Crystal & Space group & Case & Theory & Remark & Result \\
\hline
amorphous WO$_{3}$ surface bearing 4.1 OH groups per square nanometer, a model of the native oxide on W metal & - & reaction Hf(MeCp)2Me(OMe) → Hf(MeCp)2(OMe)* + Me* (Hf(MeCp)2Me(OMe) = methoxo(methyl)bis(methylcyclopentadienyl)hafnium), 1.46 nm² cell & r2SCAN+rVV10 & one patch of a glass that a learned potential made & Bader charge of the reacting W atom at the transition state 3.00 e; Bader charge of the reacting O atom at the transition state -0.98 e; Bader charge of the reacting Hf atom at the transition state 2.32 e; Bader charge of the reacting C atom at the transition state -0.46 e \\
ZrO$_{2}$ + 6.25 at.% Ti (cation basis), orthorhombic Pbca, antipolar & - & stress-free, one quasi-random Zr30Ti2O64 cell & HSE06 on r2SCAN+rVV10 geometries & not checked against measurements & relative energy with respect to the ferroelectric Pca2_1 phase -1.5 meV per formula unit \\
decomposition of adsorbed CH$_{3}$C to adsorbed CH$_{3}$ and adsorbed atomic carbon on the Mo(110) surface & - & - & RPBE//rev-vdW-DF2 & - & transition-state energy relative to the adsorbed reactant 1.69 eV \\
gaseous AuMe(C2H4) & - & - & PBE0-D3(BJ) & - & permanent electric dipole moment 3.11 D; orbital energy of the HOMO -6.72 eV; calculated ΔE$_{HOMO}$-LUMO 5.41 eV; zero-point vibrational correction 234.6 kJ/mol; standard entropy S° at 298 K 343 J/(mol K); wavenumber of the strongest IR-active mode in the harmonic approximation 3036 cm⁻¹ \\
cubic C & Fd-3m & defect pair of a C self-interstitial and a C self-interstitial, charge +1, C2h symmetry, local vibrational mode: the highest of 5 found about its light atoms, shared by the defect's C and C & DFT (r2SCAN) & the defect has a further local mode, which wasn't calculated & displacement angle θ relative to ⟨111⟩ (one C of the two in the defect) 3 degrees \\
H interstitial at the coincidence-site-lattice interface between RuAl(110) and Ti-terminated TiN(111) & - & one solute atom per 1.64 nm², matched at 13:21 surface cells, rotated by 11.3°, TiN strained by 1.7% and -1.2% & RPBE & the same calculation in r2SCAN missed its lab check; an idealized interface, with no sites tried inside the TiN; the conductor would break within itself first & Rice-Wang strengthening energy per solute atom (positive = strengthening, negative = embrittling), solute remaining on the RuAl surface -0.45 eV \\
bcc W(110) / 3 atomic planes of N-terminated rock-salt TiN(111) / fcc Cu(111) junction & - & listed from the bottom up, matched at 10:9:12 surface cells, strained by up to 2.2%, each crystal's close-packed rows turned from the last one's by 0° then 29° & DFT (r2SCAN) & an idealized interface & d between TiN and overlying copper 1.78 Å; shortest interfacial N-Cu distance, TiN to top Cu 1.95 Å; shortest interfacial Ti-Cu distance, TiN to top Cu 2.82 Å \\
GaN & - & Ir at an interstitial site, in its lowest form at each charge & hybrid DFT (HSE06) & not checked against measurements & lowest of the three principal elastic dipole components, charge +3, Fermi level pinned to the VBM (positive = lattice dilation) 10.1 eV; intermediate principal value of the elastic dipole tensor (positive = expansive) for charge state +3, Fermi level at the VBM 25.5 eV; largest elastic dipole eigenvalue at charge +3, Fermi energy at the valence-band maximum (positive if the lattice expands) 25.5 eV \\
tetragonal rutile SnO$_{2}$ & - & Y replacing Sn, charge -1, no free-carrier scattering, 1e20 defects/cm³, averaged over directions & r2SCAN + T-matrix and Boltzmann transport & this method missed its lab check on dopants that give free carriers; the defect's scattering is probably a little low & lattice thermal conductivity κ$_{L}$ at 300 K for a boundary mean free path of 20 nm 10.9 W/(m·K); lattice thermal conductivity κ$_{L}$ at 300 K for a boundary mean free path of 100 nm 20.2 W/(m·K); lattice thermal conductivity κ$_{L}$ at 300 K for a boundary mean free path of 1000 nm 31.7 W/(m·K) \\
In-Zn-O in the amorphous phase (In:Zn at. ratio 1:1) & - & O atom (bonded to 3 In and 1 Zn; 3.19 Å from the defect) at an O vacancy (charge +2; the missing O was bonded to 3 In and 1 Zn; nearest metals Zn at 2.1 Å, In at 2.4 Å, In at 2.6 Å, In at 2.7 Å and Zn at 2.8 Å) & LAK on r2SCAN geometries & such values missed their lab check; a learned potential made the glass & ¹⁷O quadrupole coupling C_Q (eQV_zz/h) -2.51 MHz \\
Si dangling bond with one Ge, one O and one Si neighbour near the interface of HfO$_{2}$/SiO$_{2}$ on (001)-oriented Si$_{0.75}$Ge$_{0.25}$ strained to Si & - & 0.6 Å into the Si0.75Ge0.25 from interface 1, the upper (001) face of Si0.75Ge0.25 against SiO2 & hybrid DFT (HSE06) & one site in one model & net spin magnetic moment in charge state 0 1 Bohr magnetons; shortest bond length of the Si atom, to O, charge state 0 1.659 Å; intrinsic atomic orbital (IAO) partial charge of Si in charge state 0 0.54 e; Hirshfeld spin moment of the Si atom carrying the most spin, charge state 0 0.55 Bohr magnetons \\
wurtzite AlN co-doped with Mg (25% of cation sites) and Ta (12.5% of cation sites) & - & stress-free, one quasi-random Al30Mg12Ta6N48 cell & hybrid DFT (HSE06) & - & ε$_{11}$^S (static, ⊥ c) 8.80; ε$_{∥}$(0) for E ∥ c at fixed strain 11.16 \\
niobium on the lithium sublattice at the 180-degree (11-20) domain wall in R3c-phase LiNbO$_{3}$ & - & the Y wall, charge +4, defect at (0.25, 0.25, 0.25) of the non-polar parent's rhombohedral cell, one defect per 82 Å² of wall & HSE06 on r2SCAN+rVV10 geometries & not checked against measurements; uncorrected for its images' field, which can attract the wall & absolute domain-to-domain energy difference of the defect 0.000 eV \\
Ru(0001), with a full layer of H in fcc hollows & - & O atom (in C2H2F3O2; bonded to C, and to 3 Ru of the surface) of reacted CF3COOH (turned into C2H2F3O2 (with H from the slab, on Ru)), coverage 0.99 per nm² & PBEsol ΔSCF on r2SCAN+rVV10 geometries & not checked against measurements; other products may be lower & O 1s binding energy plus the adsorbate-free surface's work function minus the 1s binding energy of O bonded to C in gaseous CF$_{3}$COOH -2.89 eV \\
orthorhombic CaSi & Cmcm & vacancy-mediated Ca self-diffusion jump, 3.9 Å jump with fractional vector 0, 0, -1 & DFT (r2SCAN) & not checked against measurements & activation barrier for the jump 1.74 eV \\
non-crystalline In–Ga–Zn oxide with [In]:[Ga]:[Zn] = 2:2:1 & - & 98 O atoms, defect-free, quenched sample 6 & DFT (r2SCAN) & not checked against measurements; a learned potential made the glass & mean O 1s core-level binding-energy shift in the initial-state approximation for the 5 sites coordinated by 2 Ga and 1 Zn, referenced to the mean of all O sites 0.02 eV; mean O 1s core-level binding-energy shift in the initial-state approximation for the 21 sites coordinated by 2 In and 1 Ga, referenced to the mean of all O sites -0.11 eV; mean O 1s core-level binding-energy shift in the initial-state approximation for the 4 sites coordinated by 2 In and 2 Ga, referenced to the mean of all O sites 0.27 eV; mean initial-state O 1s BE shift from the all-site mean for the 6 sites with 2 In, 1 Ga and 1 Zn nearest neighbours 0.03 eV; mean O 1s core-level binding-energy shift in the initial-state approximation for the 4 sites coordinated by 2 In and 1 Zn, referenced to the mean of all O sites -0.47 eV; mean O 1s core-level binding-energy shift in the initial-state approximation for the 3 sites coordinated by 3 In and 1 Ga, referenced to the mean of all O sites 0.17 eV \\
gas-phase proton-transfer reaction WCl$_{5}$ + CH$_{3}$OH → W(CH$_{3}$O)Cl$_{4}$ + HCl & - & - & PW6B95-D3(BJ)//ωB97X-D3(BJ) & the same calculation in ωB97M-V missed its lab check on activation energies; strong spin-orbit coupling is left out & enthalpy of activation at 298 K (doublet pathway, from separated reactants) -7.9 kJ/mol \\
bare Ir(111) & - & Cl atom (bonded to 3 Ir of the surface) of reacted SiMe2Cl2 (split into C2H6ClSi (on Ir) and Cl (on Ir)), coverage 0.98 per nm² & r2SCAN on r2SCAN+rVV10 geometries & other products may be lower & ground-state Bader charge of Cl -0.37 e; Bader charge on Cl in the core-hole state, including the charge of the hole 0.00 e; core-hole-induced increase in the adsorbate's Bader electron count (overestimates CT) 0.67 \\
gas-phase dissociative electron attachment e⁻ + Co(acac)3 → Co(acac)2 + acac⁻ & - & acac: acetylacetonato & r2SCAN-D4//ωB97X-D3(BJ) & not checked against measurements & thermodynamic threshold energy at 0 K -0.13 eV \\
(0001)-oriented crystalline SiO$_{2}$ (α-quartz) with 9.7 geminal surface hydroxyls per nm² & - & O atom (in CH2O; bonded to C, and to Si of the surface; accepting an H bond from O) of reacted HCHO (turned into CH3O2 (with OH from the slab, on Si)), coverage 0.70 per nm² & r2SCAN ΔSCF on r2SCAN+rVV10 geometries & not checked against measurements; other products may be lower & O 1s core-level shift (CLS) from the line of O bound to C in gas-phase HCHO -1.20 eV; initial-state part of BE(O 1s) − BE(1s of C-bonded O in HCHO gas) 0.49 eV; final-state effect on the O 1s core-electron binding energy shift from O bonded to C in gaseous HCHO -1.69 eV \\
bare Cu(111) & - & ordered monolayer of the thiol C11H24OS (R-SH → RS* + ½ H2, R = 11-hydroxyundecyl), 4.55 molecules per nm², 1 per cell & rev-vdW-DF2 & not checked against measurements & work function Φ of the uncoated substrate 5.08 eV \\
In-Ga-O in the amorphous phase (In:Ga at. ratio 1:5) & - & In atom (bonded to 6 O; 3.95 Å from the defect) at an O vacancy holding one H (charge +1; as H on metal; the missing O was bonded to 3 Ga; nearest metals Ga at 1.8 Å, Ga at 2.2 Å, Ga at 2.3 Å, Ga at 2.8 Å and Ga at 3.4 Å) & HSE06 on r2SCAN geometries & such values missed their lab check, which had only other elements; a learned potential made the glass; the sign means little, as η is near 1 & ¹¹⁵In nuclear quadrupole coupling constant (C_Q) -136 MHz \\
amorphous HfO$_{2}$ with 6.7×10¹⁴ OH/cm² & - & reaction O-H* + HfCp(NMe2)3 → O-Hf(C5H5)(NMe2)2* + HNMe2 (HfCp(NMe2)3 = (cyclopentadienyl)tris(dimethylamido)hafnium) at a full inhibitor layer of aniline (bound by aniline + OH* → C6H6N* + H2O; 4.2 per nm²), less one molecule per cell,, 1.19 nm² cell, gas at 10 Pa & transition-state theory on r2SCAN+rVV10 & not checked against measurements; a surface atom is drawn up, over an unknown barrier; an unconfirmed saddle; one patch of a glass that a learned potential made; with estimated vibrations & log10(net TOF / s⁻¹) at 150 °C, without competing reactions -15.6; log10(net TOF / s⁻¹) at 250 °C, without competing reactions -13.5; log10(net TOF / s⁻¹) at 350 °C, without competing reactions -12.2 \\
the reaction HfNCl* → HfN* + Cl* on Hf/N-terminated HfN(100) & - & - & rev-vdW-DF2 & the program warned about an electronic state & length of the breaking Hf-Cl bond in the transition state 3.82 Å; transition-state imaginary-mode wavenumber with immobile slab atoms, sign dropped 22 cm⁻¹; Bader charge on the adsorbate in the transition state (net) -1.10 e; E$_{ZPE}$(TS) − E$_{ZPE}$(IS) -0.01 eV \\
aqueous complex formation ([Co(H$_{2}$O)$_{6}$]^2+ + C$_{3}$H$_{5}$O$_{3}$^- = [Co(C$_{3}$H$_{5}$O$_{3}$)(H$_{2}$O)$_{5}$]^+ + H$_{2}$O) & - & ligand, in any protonation state: L-lactate & ωB97M-V/SMD//B3LYP-D4 with no outer waters & this method missed its lab check; the method's mean absolute error on like measurements is 8.1 log units & log10 of the complex formation constant at 25 °C 5.4; standard reaction Gibbs energy at 25 °C -30.6 kJ/mol \\
amorphous Al$_{2}$O$_{3}$ with 7.2×10¹⁴ OH/cm² & - & reaction OH* + imidazole → N2C3H3* + H2O, 1.11 nm² cell, gas at 10 Pa & transition-state theory on r2SCAN+rVV10 & this method missed its lab check on sticking probabilities; one patch of a glass that a learned potential made; other bonds change too; the slab has a lower form & log10(net TOF / s⁻¹) at 150 °C, without competing reactions -12.1; log10(net TOF / s⁻¹) at 250 °C, without competing reactions -6.7; log10(net TOF / s⁻¹) at 350 °C, without competing reactions -4.4; log10(net TOF / s⁻¹) at 450 °C, without competing reactions -3.4 \\
an isolated pair of neutral P and Ga atoms & - & lowest electronic state found, classical scattering by the repulsive part of the potential, by centre-of-mass energy & scalar-relativistic Hartree-Fock & not checked against measurements & elastic momentum-transfer cross section Q$_{m}$ at 100 eV 3.16 Å²; elastic momentum-transfer cross section Q$_{m}$ at 300 eV 1.83 Å²; elastic momentum-transfer cross section Q$_{m}$ at 1000 eV 0.954 Å²; elastic momentum-transfer cross section Q$_{m}$ at 3000 eV 0.446 Å² \\
pre-reaction complex of the gas-phase insertion MoOCl$_{4}$ + SiCl$_{2}$ → MoO(SiCl$_{3}$)Cl$_{3}$ & - & singlet & ωB97M-V//ωB97X-D3(BJ) & not checked against measurements & relative enthalpy ΔH at 298 K (isolated reactants taken as zero) -32.0 kJ/mol \\
In-Ga-O in the amorphous phase (In:Ga at. ratio 1:1) & - & In atom (bonded to 5 O; 3.66 Å from the defect) at interstitial H (charge -1; as a hydroxyl; nearest metals Ga at 2.4 Å, Ga at 2.5 Å, In at 2.7 Å, In at 2.7 Å and Ga at 2.7 Å) & DFT (r2SCAN) & such values missed their lab check, which had only other elements; a learned potential made the glass; metals trap two of the electrons, and in HSE06 such forms are almost never as stable as charge +1; includes a lasting rearrangement of the glass & ¹¹⁵In nuclear quadrupole coupling constant (C_Q) -76 MHz; asymmetry η$_{Q}$ of the quadrupole coupling tensor 0.84 \\
an extra Ga atom in amorphous Si2N2O & - & charge 0, mean over cells' lowest sites & DFT (r2SCAN) & a learned potential made the glass; the guest binds to a flaw of the glass in some cells; an electronic state is unsure & M$_{tot}$ 1 Bohr magnetons \\
Si & - & defect pair of a substitutional Ga dopant and C at an interstitial site, net spin 0 μB at charge +1 and 1 μB at charge 0, in a metastable form at charge 0 & hybrid DFT (HSE06) & it has rearranged away from the named sites; one vibration describes it poorly; from an extrapolated curve; such barriers missed their lab check, and real ones can be far lower & E$_{b}$,n (classical, CC diagram, q = +1 before capture) 0.02 eV; Marcus barrier height for electron trapping at the defect with charge +1 0.02 eV \\
Ti on Hf's site in a stack of monoclinic HfO2(010) between TiN(001) electrodes & - & 10.6 Å from the electrode's outer plane at interface 1, in the monoclinic HfO2, at a site bonded to 7 O, 9.4×10¹³ per cm² & LAK & one site in one model & equilibrium defect charge state at the electrode's Fermi level -1 e; electron transfer to the electrode from the defect (QTAIM/Bader), number of electrons -0.45; net atomic charge of Ti from Bader analysis 2.09 e \\